First-principles data

We ran PBEsol ΔSCF on r2SCAN geometries on a Hf atom (bonded to 7 O at 2.07 to 2.48 Å and 1 Cl at 2.76 Å; bonded to the added Cl; 3.4 Å into the amorphous HfO2 from the electrode's outer plane) at Cl on O's site (2.3 Å into the amorphous HfO2 from the electrode's outer plane) in a stack of amorphous HfO2 capacitor with TiN(001) electrodes and 5.2 excess O atoms per nm² (remark: atoms' shifts narrowly missed their lab check; one small model of the interface; the stack has a lower, rebuilt form; the frozen core made Hf's shifts 21% too large in test molecules) and found that its Hf 4f binding energy shift with respect to the same atom without the defect is -0.05 eV, its initial-state component of the Hf 4f CLS vs. the same atom in the defect-free cell is 0.00 eV and its final-state contribution to the Hf 4f core-level shift relative to the same atom without the defect is -0.05 eV. We ran PBEsol at r2SCAN's lattice on the antimony-hydrogen pair (Sb_{Si}–H_{i}) in diamond cubic Si (No. 227) (charge 0, C3v symmetry, local vibrational mode: the 2nd highest of 2, a bend or wag of H across its bond to Si, 2-fold degenerate) and found that its harmonic vibrational frequency (64-site supercell, single k-point) is 777 cm-1. We ran r2SCAN-D4//PBE0-D3(BJ) on the gas-phase reaction SiCl4(PMe3) → SiCl4 + PMe3 (remark: not checked against measurements) and found that its ΔH_diss(298 K) of the bond is 22.7 kJ mol⁻¹. We ran HSE06-D3(BJ)//r2SCAN+rVV10 on the etch reaction NiCl2(s) + 2 H2O(g) → Ni(OH)2(g) + 2 HCl(g) of bulk crystalline NiCl2 (R-3m) (remark: only r2SCAN+rVV10 has a lab check's verdict) and found that its overall reaction energy, normalised to the number of atoms removed is 4.33 eV. When a C atom (in a molecule with no bond to the surface; bonded to H and 2 C; one of 5 alike) of intact adsorbed aniline on a-SiO2 (4.1 OH/nm²) (surface coverage 0.69 nm⁻²) is calculated with PBEsol ΔSCF on r2SCAN+rVV10 geometries (remark: not checked against measurements; one small patch, and a learned potential made the glass; the surface is metastable, as it has a lower form), the core-level C 1s binding-energy shift (relative to C bonded to H and 2 C in gaseous aniline, 1.39 and 1.39 Å from its heavy neighbours) is -0.15 eV. When an O atom (bonded to 2 In and 2 Zn; 2.64 Å from the defect) at an O vacancy (charge 0; the missing O was bonded to 3 In and 1 Zn; nearest metals In at 1.8 Å, Zn at 1.8 Å, In at 2.2 Å, In at 2.9 Å and Zn at 3.7 Å) in amorphous oxide with a metal composition of In:Ga:Zn = 1:1:2 is calculated with r²SCAN (remark: not checked against measurements; a learned potential made the glass; with the core hole its sign may differ), the initial-state contribution to the O 1s binding energy shift from the average over O atoms in the defect-free film is 0.50 eV and the change in the atom's initial-state O 1s binding energy on introducing the defect is 0.10 eV. When the gas-phase reaction AlH2(EtCp) → AlH + EtCpH (EtCpH: 1-ethylcyclopentadiene) is calculated with r2SCAN-D4//PBE0-D3(BJ) (remark: not checked against measurements), the heat of reaction, ΔH, at 298 K is 230.5 kJ mol⁻¹. We ran RPBE on r2SCAN+rVV10 geometries on one Mo atom on suspended single-layer 1H-WS2 with a vacancy cluster of one W plus three nearest-neighbour S atoms, cut from the top face (remark: the same calculation in r2SCAN+rVV10 missed its lab check) and found that its binding energy at the most stable site, relative to the free atom (positive = bound) is 7.10 eV and its most favourable site energy, adatom on the perfect sheet taken as zero is -6.78 eV. We ran r²SCAN on an In atom (bonded to 5 O; to 6 O without the defect; 2.16 Å from the defect) at an O vacancy (charge 0; the missing O was bonded to 2 In and 2 Zn; nearest metals In at 2.0 Å, In at 2.2 Å, Zn at 2.6 Å, Zn at 3.1 Å and In at 3.7 Å) in amorphous In-Ga-Zn oxide (In:Ga:Zn = 2:1:2) (remark: such values missed their lab check, which had only other elements; a learned potential made the glass; it may ionize in a larger cell) and found that its ¹¹⁵In nuclear quadrupole coupling constant (C_Q) is 163 MHz and its quadrupolar asymmetry is 0.59. When an O atom (bonded to 1 In and 2 Ga; 3.88 Å from the defect) at interstitial H (charge +1; as a hydroxyl; nearest metals Ga at 2.4 Å, In at 2.7 Å, Ga at 3.0 Å, Ga at 3.0 Å and In at 3.1 Å) in In-Ga-O in the amorphous phase (In:Ga at. ratio 1:1) is calculated with HSE06 on r2SCAN geometries (remark: such values missed their lab check; a learned potential made the glass), the ¹⁷O quadrupole coupling constant (C_Q) is 5.27 MHz. When atomic I adsorbed on Al/Sc-terminated Al3Sc(111) precovered with 13.8 Al per nm² (slab area 1.16 × 10⁻¹⁴ cm² per cell) is calculated with rev-vdW-DF2 (remark: this method missed its lab check on clean surfaces), the adsorption energy, with more negative values meaning stronger binding is -2.70 eV and the coverage-induced change in adsorption energy from the clean surface (positive if weaker) is 0.36 eV. When the decomposition of chemisorbed or physisorbed SiF2I to surface-bound SiFI and F on Ni/Si-terminated NiSi(111) is calculated with r2SCAN+rVV10//rev-vdW-DF2 (remark: the same calculation in rev-vdW-DF2 missed its lab check), the activation barrier relative to the adsorbed reactant is 0.86 eV. When a sodium atom occupying an indium lattice site (Na_{In}) in bixbyite In2O3 (indium site of C2 point symmetry, uncharged, [defect] = 1 × 10²⁶ m⁻³) is calculated with r2SCAN + T-matrix and Boltzmann transport (remark: this method missed its lab check), the κph at 300 K for a 20 nm phonon-boundary scattering length is 3.27 W m⁻¹ K⁻¹, the κph at 300 K for a 100 nm phonon-boundary scattering length is 5.13 W m⁻¹ K⁻¹ and the κph at 300 K for a 1000 nm phonon-boundary scattering length is 8.37 W m⁻¹ K⁻¹. We ran HSE06 ΔSCF on r2SCAN geometries on an O atom (of a hydroxyl; neighbours Zn at 2.03 Å (which has 4 O), Zn at 2.08 Å (4 O), Zn at 2.10 Å (4 O); H at 0.966 Å; 0.97 Å from the defect) at interstitial H (charge +1; as a hydroxyl; nearest metals Zn at 2.7 Å, Zn at 2.7 Å, Zn at 2.7 Å, Zn at 3.5 Å and In at 3.8 Å) in low-density a-InGaZnO4 (ρ = 5.24 g/cm³) (remark: a learned potential made the glass; without the cell's charged background, about 0.2 eV higher per unit of positive charge) and found that its O 1s core-level binding energy shift relative to the O average in the defect-free film is 1.89 eV. When the step in which adsorbed Ta(CH3)3Cl2 and adsorbed Al(CH3)3 react to give adsorbed Al(CH3)3Cl and adsorbed Ta(CH3)3Cl on Al-terminated Al3Ta(110) is calculated with optB88-vdW//rev-vdW-DF2 (remark: the same calculation in rev-vdW-DF2 missed its lab check; an adsorbed state has a lower form, perhaps behind a barrier; DFT didn't follow the whole path), the reaction barrier referenced to the separately adsorbed reactants is 0.34 eV. We ran RPBE//rev-vdW-DF2 on the reaction MoHCp(CO)3* → MoH(CO)3* + (Cp)* on Mo(110) (remark: it probably has a faster way to split; only an estimate, as no saddle converged; further bonds break past the saddle) and found that its activation barrier relative to the adsorbed reactant is 2.68 eV and its Ea,app (from the gas-phase reactant) is -0.21 eV. When an adlayer of atomic N on Ir(111) (1.03 nm² cell) is calculated with harmonic free energies on r2SCAN+rVV10//rev-vdW-DF2 (remark: rough, and ignores reactions), the equilibrium surface coverage at 200 °C under 10 Pa of N2 is 0.0 per nm², the equilibrium surface coverage at 300 °C under 10 Pa of N2 is 0.0 per nm² and the equilibrium surface coverage at 400 °C under 10 Pa of N2 is 0.0 per nm². We ran PBE0-D3(BJ) on the gas-phase reaction [PbEt2]2 → 2 PbEt2 (remark: not checked against measurements) and found that its heat of dissociation at 298 K is 41.4 kJ mol⁻¹ and its reaction entropy at a temperature of 298 K and a pressure of 1 bar is 185 J/(mol K). When the reaction CH2C* → CHC* + H* on Rh(111) is calculated with harmonic transition-state theory on optB88-vdW//rev-vdW-DF2 (remark: the same calculation in rev-vdW-DF2 missed its lab check on barriers), the log10 kf(200 °C) in s⁻¹ is 0.8, the log10 kf(300 °C) in s⁻¹ is 3.0, the log10 kf(400 °C) in s⁻¹ is 4.6 and the log10 of the reverse reaction rate per site in s⁻¹ at unit coverages and 300 °C is 5.7. When the reaction MoOF4 → MoOF3* + F* on a-HfO2 (6.7 OH/nm²) (1.19 nm² of surface per supercell) is calculated with optB88-vdW//r2SCAN+rVV10 (remark: not checked against measurements; one patch of a glass that a learned potential made; other bonds change too), the energy of the adsorbed products relative to the separated reactants is -2.07 eV. When the aqueous-phase oxidation of the germanium–silicon bond in Ge(SiH3)(OH)2-SiH3 (a model cluster for SiGe) using H2O2 as the oxidant along with HF (multi-step oxidation pathway, 3 extra explicit waters, 1 mol L⁻¹ pre-associated etchant) is calculated with r2SCAN-D4/SMD//B3LYP-D4 (remark: this method missed its lab check), the Gibbs energy of the third intermediate relative to the separated reactants (with the bond broken and nothing in its place, 25 °C) is 12.5 kJ/mol, the Gibbs energy of the fourth intermediate relative to the separated reactants (with the bond broken and nothing in its place, 25 °C) is 14.9 kJ/mol, the Gibbs energy of the fifth transition state relative to the separated reactants (Ge-O forms and O-O breaks, 25 °C) is 26.9 kJ/mol and the relative Gibbs energy of the post-reaction complex (25 °C, separated reactants as zero) is -445.0 kJ mol⁻¹. We ran r2SCAN+rVV10 on a shorted capacitor of polar (Pca21) Hf0.5Zr0.5O2 (001) between Al(111) electrodes (8 cation planes thick, ordered alloy, fcc Al strained to fit the film, abrupt single-domain model, polarization counted from cubic fluorite) (remark: not checked against measurements; the electrode is strained by up to 6.9%) and found that its internal electric field along the film normal (positive along the polarization) is 0.1 MV/cm. When a Ga atom (neighbours O at 1.85, 1.88, 1.90 and 1.97 Å; nearest metal Ga at 2.71 Å; 1.87 Å from the defect) at an O vacancy (charge +1; the missing O was bonded to 3 Ga; nearest metals Ga at 1.8 Å, Ga at 1.9 Å, Ga at 2.6 Å, Ga at 3.1 Å and Ga at 3.5 Å) in amorphous Ga2O3 is calculated with LAK on r2SCAN geometries (remark: not checked against measurements; a learned potential made the glass; the isotropic part lacks core polarization; this form is never the stable one in HSE06), the ⁶⁹Ga isotropic hyperfine coupling constant is 324 MHz, the principal hyperfine parameter Aii(⁶⁹Ga), smallest by absolute value is 301 MHz, the gallium-69 principal hyperfine parameter A of intermediate magnitude is 304 MHz and the principal ⁶⁹Ga HFCC (largest in magnitude) is 367 MHz. When the gas-phase dissociation GaH3(NH3)⁺ (in loosely held pieces) → GaH3⁺ (as loosely held pieces) + NH3 is calculated with ωB97M-V//ωB97X-D3(BJ) (remark: not checked against measurements), the fragmentation energy at 0 K is 2.50 eV. When monoclinic (P21/c) HfO2 with Ba on 3.12% of the cation sites and compensating vacancies on 1.56% of the O sites (clamped to the polar phase's (001) plane at +1% biaxial strain, in its own lowest orientation, one quasi-random Hf31BaO63 cell) is calculated with HSE06 on r2SCAN+rVV10 geometries (remark: not checked against measurements), the highest occupied electronic level measured from that of the polar Pca2_1 film, with energies lined up at the anions is -0.01 eV and the conduction band minimum relative to that of the polar Pca21 film (aligned at the anions) is 0.17 eV. We ran PBEsol ΔSCF on r2SCAN+rVV10 geometries on a surface Al atom (bonded to 5 O; 1.4 Å below the adsorbate-free surface's top heavy atom) beside intact adsorbed SnF4 on α-Al2O3 (0001) (hydroxylated, bridging OH: 15.3 nm⁻²) (surface coverage 0.73 nm⁻²) (remark: its lab check passed, but had no case like this; its calibration, in a metal, may not carry over; at best metastable, as a reacted form is lower; a bond of the surface opens) and found that its Al 2p3/2 XPS peak position on a binding-energy scale zeroed at the adsorbate-free surface's vacuum level and calibrated with one measured line is 77.74 eV. When a slab model of the tetragonal HfO2 (101) surface (P42/nmc, free-standing, 6 cation layers) (orientation given for a 3.6 × 3.6 × 5.2 Å bulk cell, uncapped, samarium doping in the outermost cation plane, 2 Sm in place of Hf with 1 oxygen vacancy per 45 Å² cell) is calculated with LDA on r2SCAN+rVV10 geometries (remark: not checked against measurements; the doped film is only metastable), the solution energy (taking up bixbyite Sm2O3 and giving off monoclinic HfO2) is -1.074 eV per Sm and the ΔE_vac(doped) − ΔE_vac(undoped) with ΔE_vac taken as dopant-side face minus far face is -0.25 eV. We ran HSE06 on r2SCAN+rVV10 geometries on layered hexagonal (held flat) AlN with Si on 12.5% of the cation sites and compensating vacancies on 4.17% of the cation sites (stress-free, one quasi-random Al40Si6N48 cell) (remark: not checked against measurements) and found that its VBM relative to wurtzite, aligned at the anions is -0.13 eV and its ΔCBM vs. wurtzite, anion alignment is 0.20 eV. We ran r2SCAN + spin-orbit coupling on TaNiP2 (Pnma) (r2SCAN structure, axes b < a < c) and found that its G/A (ballistic) across (111) is 0.294 ×10¹⁵ S/m². When an In atom (with a share of the trapped electrons; neighbours O at 2.10, 2.20, 2.30 and 2.42 Å; nearest metal Zn at 2.58 Å; 3.84 Å from the defect) at interstitial H (charge -1; as a hydroxyl; nearest metals Zn at 2.4 Å, Zn at 2.5 Å, Ga at 2.5 Å, Ga at 2.8 Å and In at 3.2 Å) in amorphous oxide with a metal composition of In:Ga:Zn = 1:1:4 is calculated with r2SCAN ΔSCF (remark: not checked against measurements; a learned potential made the glass; it may ionize in a larger cell; metals trap two of the electrons, and in HSE06 such forms are almost never as stable as charge +1; includes a lasting rearrangement of the glass; without the cell's charged background, about 0.2 eV higher per unit of positive charge), the In 3d core-level binding energy shift relative to the In average in the defect-free film is -0.49 eV. When the electron-induced dipolar dissociation of gaseous TaF3 into F⁻ and TaF2⁺ is calculated with ωB97M-V//ωB97X-D3(BJ) (remark: not checked against measurements), the thermodynamic threshold energy at 0 K is 11.36 eV. When tetrakis(dimethylamido)hafnium adsorbed on a full inhibitor layer of butanal (bound by butanal → C4H7O* + ½ H2; 3.8 per nm²) on bare ruthenium(0001) (at a gas pressure of 10 Pa, in a 1.57 nm² simulation cell) is calculated with transition-state theory on r2SCAN+rVV10 (remark: not checked against measurements; with estimated vibrations), the base-10 logarithm of the equilibrium fractional coverage of the intact adsorbate at 250 °C, without reactions is -8.7.